DFT results

Na2SbNbO6 (Fm-3m) was studied in DFT-PBE, where its mean electronic relative permittivity equals 4.581, its long-wavelength refractive index (mean over directions) equals 2.140 and its birefringence (extraordinary less ordinary index) equals 0.000.
Within DFT-r2SCAN, chalcopyrite MgSiAs$_2$ is found to have a mean electronic relative permittivity of 8.692 and a long-wavelength refractive index (mean over directions) of 2.948.
ordered Mg$_{0.5}$Zn$_{0.5}$Te$_{0.75}$Se$_{0.25}$ (No. 160) was studied in DFT-PBEsol (remark: doubtful), where its mean electronic relative permittivity equals 7.118 and its long-wavelength refractive index (mean over directions) equals 2.668.
GaBP$_2$ (No. 156) was studied in DFT-PBEsol (remark: doubtful), where its mean electronic relative permittivity equals 10.50 and its long-wavelength refractive index (mean over directions) equals 3.240.